Relaxed structures from a DFT study of Al(CH3)ClI adsorbed on Al/Cu-terminated η2-CuAl(001) (axes b < c < a)

They can include metastable forms and reference structures, such as a clean host or a free molecule. Learned potentials proposed many of the starting structures, and made any amorphous part.

A slab (Al61CClCu55H3I), relaxed in rev-vdW-DF2 with the first 80 atoms held:
122
Lattice="11.861 0 0 -5.7262 10.3872 0 0 0 30" pbc="T T F"
Al 3.222 1.439 6
Cu 5.719 1.651 6.026
Al -0.295 3.516 6
Cu 2.202 3.728 6.026
Al 8.048 5.594 6
Cu -1.315 5.806 6.026
Al 4.531 7.671 6
Cu 7.028 7.883 6.026
Al 1.013 9.749 6
Cu 3.511 9.961 6.026
Al 8.217 1.863 6.053
Al 4.699 3.94 6.053
Al 1.182 6.018 6.053
Al -2.335 8.095 6.053
Al 6.008 10.173 6.053
Cu 1.074 1.818 7.314
Cu 9.417 3.895 7.314
Cu 5.9 5.973 7.314
Cu 2.382 8.05 7.314
Cu -1.135 10.128 7.314
Cu 10.333 1.429 7.399
Cu 6.815 3.507 7.399
Cu 3.298 5.584 7.399
Cu -0.219 7.662 7.399
Cu -3.737 9.739 7.399
Al 5.745 1.694 8.638
Al 2.228 3.772 8.638
Al -1.29 5.849 8.638
Al 7.054 7.926 8.638
Al 3.536 10.004 8.638
Al 2.954 0.985 8.86
Al -0.563 3.063 8.86
Al 7.78 5.14 8.86
Al 4.263 7.217 8.86
Al 0.745 9.295 8.86
Al 0.163 0.276 9.083
Al 8.507 2.353 9.083
Al 4.989 4.431 9.083
Al 1.472 6.508 9.083
Al -2.046 8.586 9.083
Cu 7.436 0.541 10.321
Cu 3.919 2.618 10.321
Cu 0.401 4.696 10.321
Cu -3.116 6.773 10.321
Cu 5.227 8.851 10.321
Cu 4.834 0.152 10.406
Cu 1.317 2.229 10.406
Cu -2.201 4.307 10.406
Cu 6.143 6.384 10.406
Cu 2.625 8.462 10.406
Al 9.552 0.107 11.668
Cu 0.189 0.319 11.694
Al 2.686 0.531 11.72
Al 6.035 2.185 11.668
Cu 8.532 2.397 11.694
Al -0.832 2.608 11.72
Al 2.517 4.262 11.668
Cu 5.015 4.474 11.694
Al 7.512 4.686 11.72
Al -1 6.34 11.668
Cu 1.497 6.551 11.694
Al 3.995 6.763 11.72
Al -4.518 8.417 11.668
Cu -2.02 8.629 11.694
Al 0.477 8.841 11.72
Cu 7.404 0.486 12.982
Cu 3.886 2.564 12.982
Cu 0.369 4.641 12.982
Cu -3.148 6.718 12.982
Cu 5.195 8.796 12.982
Cu 4.802 0.097 13.067
Cu 1.284 2.175 13.067
Cu -2.233 4.252 13.067
Cu 6.111 6.33 13.067
Cu 2.593 8.407 13.067
Al 0.214 0.362 14.305
Al 8.557 2.44 14.305
Al 5.04 4.517 14.305
Al 1.523 6.595 14.305
Al -1.995 8.672 14.305
Al 5.788 1.766 14.531
Al 2.275 3.822 14.543
Al -1.267 5.918 14.541
Al 7.096 7.998 14.533
Al 3.577 10.073 14.537
Al 3.001 1.018 14.738
Al 7.785 5.194 14.735
Al -0.535 3.111 14.767
Al 4.291 7.274 14.756
Al 0.779 9.346 14.759
Cu 10.256 1.3 16.052
Cu 6.744 3.367 16.074
Cu 0.654 5.124 16.119
Cu 3.211 5.449 16.064
Cu -0.297 7.519 16.075
Cu -3.825 9.612 16.072
Cu 7.703 0.994 16.198
Cu 4.165 3.076 16.185
Cu -2.836 7.215 16.192
Cu 5.495 9.304 16.196
Al 0.597 1.042 17.136
Al 8.969 3.107 17.132
Al 5.426 5.16 17.106
Al 1.893 7.218 17.137
Al -1.621 9.325 17.107
Cu 3.035 1.169 17.232
Cu 7.895 5.301 17.224
Al 5.507 1.325 17.306
Cu -0.46 3.238 17.283
Cu 4.361 7.379 17.257
Al 6.843 7.541 17.31
Cu 0.838 9.458 17.261
Al 3.311 9.622 17.317
Al 2.026 3.465 17.487
Al -1.469 5.534 17.471
Al -0.315 3.711 19.609
Cl -1.054 5.952 19.746
I 2.351 4.193 20.127
H 9.718 2.699 21.082
C -1.048 2.783 21.171
H -0.636 1.764 21.25
H -0.819 3.319 22.104

A slab (Al61CClCu55H3I), relaxed in rev-vdW-DF2 with the first 80 atoms held:
122
Lattice="11.861 0 0 -5.7262 10.3872 0 0 0 30" pbc="T T F"
Al 3.222 1.439 6
Cu 5.719 1.651 6.026
Al -0.295 3.516 6
Cu 2.202 3.728 6.026
Al 8.048 5.594 6
Cu -1.315 5.806 6.026
Al 4.531 7.671 6
Cu 7.028 7.883 6.026
Al 1.013 9.749 6
Cu 3.511 9.961 6.026
Al 8.217 1.863 6.053
Al 4.699 3.94 6.053
Al 1.182 6.018 6.053
Al -2.335 8.095 6.053
Al 6.008 10.173 6.053
Cu 1.074 1.818 7.314
Cu 9.417 3.895 7.314
Cu 5.9 5.973 7.314
Cu 2.382 8.05 7.314
Cu -1.135 10.128 7.314
Cu 10.333 1.429 7.399
Cu 6.815 3.507 7.399
Cu 3.298 5.584 7.399
Cu -0.219 7.662 7.399
Cu -3.737 9.739 7.399
Al 5.745 1.694 8.638
Al 2.228 3.772 8.638
Al -1.29 5.849 8.638
Al 7.054 7.926 8.638
Al 3.536 10.004 8.638
Al 2.954 0.985 8.86
Al -0.563 3.063 8.86
Al 7.78 5.14 8.86
Al 4.263 7.217 8.86
Al 0.745 9.295 8.86
Al 0.163 0.276 9.083
Al 8.507 2.353 9.083
Al 4.989 4.431 9.083
Al 1.472 6.508 9.083
Al -2.046 8.586 9.083
Cu 7.436 0.541 10.321
Cu 3.919 2.618 10.321
Cu 0.401 4.696 10.321
Cu -3.116 6.773 10.321
Cu 5.227 8.851 10.321
Cu 4.834 0.152 10.406
Cu 1.317 2.229 10.406
Cu -2.201 4.307 10.406
Cu 6.143 6.384 10.406
Cu 2.625 8.462 10.406
Al 9.552 0.107 11.668
Cu 0.189 0.319 11.694
Al 2.686 0.531 11.72
Al 6.035 2.185 11.668
Cu 8.532 2.397 11.694
Al -0.832 2.608 11.72
Al 2.517 4.262 11.668
Cu 5.015 4.474 11.694
Al 7.512 4.686 11.72
Al -1 6.34 11.668
Cu 1.497 6.551 11.694
Al 3.995 6.763 11.72
Al -4.518 8.417 11.668
Cu -2.02 8.629 11.694
Al 0.477 8.841 11.72
Cu 7.404 0.486 12.982
Cu 3.886 2.564 12.982
Cu 0.369 4.641 12.982
Cu -3.148 6.718 12.982
Cu 5.195 8.796 12.982
Cu 4.802 0.097 13.067
Cu 1.284 2.175 13.067
Cu -2.233 4.252 13.067
Cu 6.111 6.33 13.067
Cu 2.593 8.407 13.067
Al 0.214 0.362 14.305
Al 8.557 2.44 14.305
Al 5.04 4.517 14.305
Al 1.523 6.595 14.305
Al -1.995 8.672 14.305
Al 5.789 1.76 14.531
Al 2.271 3.839 14.533
Al -1.248 5.921 14.532
Al 7.12 8 14.502
Al 3.551 10.064 14.547
Al 0.745 9.34 14.722
Al 2.981 1.039 14.762
Al -0.533 3.114 14.759
Al 7.81 5.196 14.757
Al 4.312 7.253 14.765
Cu 10.254 1.281 16.076
Cu 6.729 3.373 16.069
Cu 3.193 5.466 16.058
Cu -0.267 7.501 16.082
Cu 5.462 9.284 16.111
Cu -3.821 9.594 16.082
Cu 7.719 0.975 16.19
Cu 4.179 3.057 16.185
Cu 0.665 5.13 16.167
Cu -2.852 7.212 16.187
Al 0.589 0.988 17.13
Al 8.933 3.08 17.114
Al 5.387 5.151 17.137
Al -1.594 9.295 17.101
Cu 0.875 9.426 17.195
Cu 3.056 1.135 17.264
Al 5.539 1.288 17.299
Cu -0.466 3.217 17.262
Al 2.009 3.397 17.324
Cu 7.859 5.304 17.258
Al -1.513 5.465 17.314
Cu 4.354 7.374 17.268
Al 6.804 7.546 17.284
Al 1.874 7.152 17.414
Al 3.332 9.639 17.464
Al 4.141 7.672 19.617
Cl 3.733 9.997 19.765
I 1.641 6.622 20.13
C 5.283 7.225 21.145
H 6.26 7.727 21.053
H 5.465 6.14 21.195
H 4.825 7.541 22.095

A slab (Al61CClCu55H3I), relaxed in rev-vdW-DF2 with the first 80 atoms held:
122
Lattice="11.861 0 0 -5.7262 10.3872 0 0 0 30" pbc="T T F"
Al 3.222 1.439 6
Cu 5.719 1.651 6.026
Al -0.295 3.516 6
Cu 2.202 3.728 6.026
Al 8.048 5.594 6
Cu -1.315 5.806 6.026
Al 4.531 7.671 6
Cu 7.028 7.883 6.026
Al 1.013 9.749 6
Cu 3.511 9.961 6.026
Al 8.217 1.863 6.053
Al 4.699 3.94 6.053
Al 1.182 6.018 6.053
Al -2.335 8.095 6.053
Al 6.008 10.173 6.053
Cu 1.074 1.818 7.314
Cu 9.417 3.895 7.314
Cu 5.9 5.973 7.314
Cu 2.382 8.05 7.314
Cu -1.135 10.128 7.314
Cu 10.333 1.429 7.399
Cu 6.815 3.507 7.399
Cu 3.298 5.584 7.399
Cu -0.219 7.662 7.399
Cu -3.737 9.739 7.399
Al 5.745 1.694 8.638
Al 2.228 3.772 8.638
Al -1.29 5.849 8.638
Al 7.054 7.926 8.638
Al 3.536 10.004 8.638
Al 2.954 0.985 8.86
Al -0.563 3.063 8.86
Al 7.78 5.14 8.86
Al 4.263 7.217 8.86
Al 0.745 9.295 8.86
Al 0.163 0.276 9.083
Al 8.507 2.353 9.083
Al 4.989 4.431 9.083
Al 1.472 6.508 9.083
Al -2.046 8.586 9.083
Cu 7.436 0.541 10.321
Cu 3.919 2.618 10.321
Cu 0.401 4.696 10.321
Cu -3.116 6.773 10.321
Cu 5.227 8.851 10.321
Cu 4.834 0.152 10.406
Cu 1.317 2.229 10.406
Cu -2.201 4.307 10.406
Cu 6.143 6.384 10.406
Cu 2.625 8.462 10.406
Al 9.552 0.107 11.668
Cu 0.189 0.319 11.694
Al 2.686 0.531 11.72
Al 6.035 2.185 11.668
Cu 8.532 2.397 11.694
Al -0.832 2.608 11.72
Al 2.517 4.262 11.668
Cu 5.015 4.474 11.694
Al 7.512 4.686 11.72
Al -1 6.34 11.668
Cu 1.497 6.551 11.694
Al 3.995 6.763 11.72
Al -4.518 8.417 11.668
Cu -2.02 8.629 11.694
Al 0.477 8.841 11.72
Cu 7.404 0.486 12.982
Cu 3.886 2.564 12.982
Cu 0.369 4.641 12.982
Cu -3.148 6.718 12.982
Cu 5.195 8.796 12.982
Cu 4.802 0.097 13.067
Cu 1.284 2.175 13.067
Cu -2.233 4.252 13.067
Cu 6.111 6.33 13.067
Cu 2.593 8.407 13.067
Al 0.214 0.362 14.305
Al 8.557 2.44 14.305
Al 5.04 4.517 14.305
Al 1.523 6.595 14.305
Al -1.995 8.672 14.305
Al 5.789 1.762 14.528
Al -1.252 5.923 14.525
Al 7.09 7.991 14.523
Al 3.574 10.065 14.526
Al 2.248 3.804 14.594
Al 3.005 0.999 14.728
Al -0.574 3.114 14.731
Al 7.807 5.182 14.744
Al 4.285 7.254 14.724
Al 0.769 9.338 14.745
Cu 10.242 1.281 16.063
Cu 4.162 3.047 16.128
Cu 6.704 3.388 16.078
Cu 0.657 5.111 16.116
Cu 3.22 5.454 16.07
Cu -0.266 7.503 16.086
Cu -3.822 9.589 16.061
Cu 7.686 0.972 16.162
Cu -2.858 7.202 16.157
Cu 5.486 9.29 16.168
Al 0.609 1.03 17.099
Al 8.911 3.061 17.116
Al -1.62 9.284 17.113
Cu 3.054 1.127 17.213
Cu -0.489 3.219 17.215
Cu 7.864 5.285 17.236
Cu 4.344 7.351 17.198
Cu 0.833 9.435 17.238
Al 5.514 1.326 17.314
Al -1.503 5.468 17.305
Al 6.787 7.481 17.256
Al 3.274 9.55 17.26
Al 5.335 5.039 17.402
Al 1.839 7.096 17.412
Al 2.046 3.448 17.51
Cl 1.598 6.601 19.708
Al 2.304 4.37 19.878
I 5.029 4.6 20.106
H 0.538 3.756 21.629
C 1.639 3.783 21.627
H 2.002 2.769 21.855
H 1.963 4.451 22.439

A slab (Al61CClCu55H3I), relaxed in rev-vdW-DF2 with the first 80 atoms held:
122
Lattice="11.861 0 0 -5.7262 10.3872 0 0 0 30" pbc="T T F"
Al 3.222 1.439 6
Cu 5.719 1.651 6.026
Al -0.295 3.516 6
Cu 2.202 3.728 6.026
Al 8.048 5.594 6
Cu -1.315 5.806 6.026
Al 4.531 7.671 6
Cu 7.028 7.883 6.026
Al 1.013 9.749 6
Cu 3.511 9.961 6.026
Al 8.217 1.863 6.053
Al 4.699 3.94 6.053
Al 1.182 6.018 6.053
Al -2.335 8.095 6.053
Al 6.008 10.173 6.053
Cu 1.074 1.818 7.314
Cu 9.417 3.895 7.314
Cu 5.9 5.973 7.314
Cu 2.382 8.05 7.314
Cu -1.135 10.128 7.314
Cu 10.333 1.429 7.399
Cu 6.815 3.507 7.399
Cu 3.298 5.584 7.399
Cu -0.219 7.662 7.399
Cu -3.737 9.739 7.399
Al 5.745 1.694 8.638
Al 2.228 3.772 8.638
Al -1.29 5.849 8.638
Al 7.054 7.926 8.638
Al 3.536 10.004 8.638
Al 2.954 0.985 8.86
Al -0.563 3.063 8.86
Al 7.78 5.14 8.86
Al 4.263 7.217 8.86
Al 0.745 9.295 8.86
Al 0.163 0.276 9.083
Al 8.507 2.353 9.083
Al 4.989 4.431 9.083
Al 1.472 6.508 9.083
Al -2.046 8.586 9.083
Cu 7.436 0.541 10.321
Cu 3.919 2.618 10.321
Cu 0.401 4.696 10.321
Cu -3.116 6.773 10.321
Cu 5.227 8.851 10.321
Cu 4.834 0.152 10.406
Cu 1.317 2.229 10.406
Cu -2.201 4.307 10.406
Cu 6.143 6.384 10.406
Cu 2.625 8.462 10.406
Al 9.552 0.107 11.668
Cu 0.189 0.319 11.694
Al 2.686 0.531 11.72
Al 6.035 2.185 11.668
Cu 8.532 2.397 11.694
Al -0.832 2.608 11.72
Al 2.517 4.262 11.668
Cu 5.015 4.474 11.694
Al 7.512 4.686 11.72
Al -1 6.34 11.668
Cu 1.497 6.551 11.694
Al 3.995 6.763 11.72
Al -4.518 8.417 11.668
Cu -2.02 8.629 11.694
Al 0.477 8.841 11.72
Cu 7.404 0.486 12.982
Cu 3.886 2.564 12.982
Cu 0.369 4.641 12.982
Cu -3.148 6.718 12.982
Cu 5.195 8.796 12.982
Cu 4.802 0.097 13.067
Cu 1.284 2.175 13.067
Cu -2.233 4.252 13.067
Cu 6.111 6.33 13.067
Cu 2.593 8.407 13.067
Al 0.214 0.362 14.305
Al 8.557 2.44 14.305
Al 5.04 4.517 14.305
Al 1.523 6.595 14.305
Al -1.995 8.672 14.305
Al 5.788 1.767 14.534
Al 2.275 3.822 14.545
Al 7.1 8 14.532
Al 3.577 10.072 14.536
Al -1.274 5.907 14.559
Al 3.001 1.023 14.743
Al -0.537 3.1 14.742
Al 7.78 5.198 14.737
Al 4.293 7.274 14.753
Al 0.781 9.347 14.762
Cu 10.256 1.296 16.045
Cu 6.749 3.367 16.075
Cu 0.652 5.131 16.116
Cu 3.216 5.451 16.058
Cu -0.294 7.518 16.08
Cu -3.825 9.617 16.073
Cu 7.706 0.994 16.202
Cu 4.168 3.082 16.197
Cu -2.827 7.218 16.206
Cu 5.498 9.302 16.193
Al 0.593 1.036 17.146
Al 8.971 3.102 17.148
Al 5.433 5.161 17.108
Al 1.902 7.221 17.13
Al -1.614 9.345 17.088
Cu 3.035 1.179 17.241
Cu -0.46 3.227 17.23
Cu 7.906 5.299 17.228
Al 5.514 1.332 17.315
Cu 4.366 7.38 17.254
Al 6.847 7.54 17.308
Cu 0.842 9.459 17.267
Al 3.317 9.626 17.32
Al 2.017 3.467 17.478
Al -1.462 5.535 17.522
H -1.002 7.02 19.258
Al -0.449 3.985 19.46
C -1.203 6.006 19.649
I 2.181 4.369 20.112
H -2.216 5.984 20.075
H -0.491 5.967 20.5
Cl -1.4 3.025 21.115

A slab (Al61CClCu55H3I), relaxed in rev-vdW-DF2 with the first 80 atoms held:
122
Lattice="11.861 0 0 -5.7262 10.3872 0 0 0 30" pbc="T T F"
Al 3.222 1.439 6
Cu 5.719 1.651 6.026
Al -0.295 3.516 6
Cu 2.202 3.728 6.026
Al 8.048 5.594 6
Cu -1.315 5.806 6.026
Al 4.531 7.671 6
Cu 7.028 7.883 6.026
Al 1.013 9.749 6
Cu 3.511 9.961 6.026
Al 8.217 1.863 6.053
Al 4.699 3.94 6.053
Al 1.182 6.018 6.053
Al -2.335 8.095 6.053
Al 6.008 10.173 6.053
Cu 1.074 1.818 7.314
Cu 9.417 3.895 7.314
Cu 5.9 5.973 7.314
Cu 2.382 8.05 7.314
Cu -1.135 10.128 7.314
Cu 10.333 1.429 7.399
Cu 6.815 3.507 7.399
Cu 3.298 5.584 7.399
Cu -0.219 7.662 7.399
Cu -3.737 9.739 7.399
Al 5.745 1.694 8.638
Al 2.228 3.772 8.638
Al -1.29 5.849 8.638
Al 7.054 7.926 8.638
Al 3.536 10.004 8.638
Al 2.954 0.985 8.86
Al -0.563 3.063 8.86
Al 7.78 5.14 8.86
Al 4.263 7.217 8.86
Al 0.745 9.295 8.86
Al 0.163 0.276 9.083
Al 8.507 2.353 9.083
Al 4.989 4.431 9.083
Al 1.472 6.508 9.083
Al -2.046 8.586 9.083
Cu 7.436 0.541 10.321
Cu 3.919 2.618 10.321
Cu 0.401 4.696 10.321
Cu -3.116 6.773 10.321
Cu 5.227 8.851 10.321
Cu 4.834 0.152 10.406
Cu 1.317 2.229 10.406
Cu -2.201 4.307 10.406
Cu 6.143 6.384 10.406
Cu 2.625 8.462 10.406
Al 9.552 0.107 11.668
Cu 0.189 0.319 11.694
Al 2.686 0.531 11.72
Al 6.035 2.185 11.668
Cu 8.532 2.397 11.694
Al -0.832 2.608 11.72
Al 2.517 4.262 11.668
Cu 5.015 4.474 11.694
Al 7.512 4.686 11.72
Al -1 6.34 11.668
Cu 1.497 6.551 11.694
Al 3.995 6.763 11.72
Al -4.518 8.417 11.668
Cu -2.02 8.629 11.694
Al 0.477 8.841 11.72
Cu 7.404 0.486 12.982
Cu 3.886 2.564 12.982
Cu 0.369 4.641 12.982
Cu -3.148 6.718 12.982
Cu 5.195 8.796 12.982
Cu 4.802 0.097 13.067
Cu 1.284 2.175 13.067
Cu -2.233 4.252 13.067
Cu 6.111 6.33 13.067
Cu 2.593 8.407 13.067
Al 0.214 0.362 14.305
Al 8.557 2.44 14.305
Al 5.04 4.517 14.305
Al 1.523 6.595 14.305
Al -1.995 8.672 14.305
Al 5.784 1.759 14.537
Al 2.267 3.847 14.538
Al 3.584 10.077 14.534
Al -1.244 5.897 14.552
Al 7.07 7.984 14.559
Al -0.514 3.101 14.747
Al 7.802 5.172 14.719
Al 4.266 7.28 14.746
Al 2.989 1.039 14.762
Al 0.777 9.349 14.756
Cu 6.736 3.373 16.042
Cu 10.246 1.307 16.076
Cu 3.232 5.448 16.079
Cu -2.861 7.213 16.11
Cu -0.302 7.526 16.073
Cu -3.813 9.598 16.08
Cu 7.708 0.994 16.195
Cu 4.186 3.074 16.199
Cu 0.65 5.167 16.219
Cu 5.52 9.294 16.216
Al 0.596 1.038 17.09
Al 8.935 3.113 17.147
Al 1.92 7.243 17.112
Al -1.606 9.32 17.105
Cu -0.485 3.259 17.247
Al 5.449 5.169 17.162
Cu 7.88 5.302 17.184
Cu 4.395 7.376 17.247
Cu 3.052 1.155 17.267
Al 5.531 1.328 17.328
Al 1.995 3.411 17.32
Cu 0.852 9.462 17.257
Al 3.332 9.618 17.312
Al -1.51 5.543 17.481
Al 6.884 7.594 17.505
H -4.452 9.025 19.206
Al 8.01 6.066 19.404
C 7.286 8.036 19.686
Cl -1.56 6.33 19.752
H 6.306 8.01 20.182
H -3.801 8.093 20.48
I 7.025 4.742 21.318
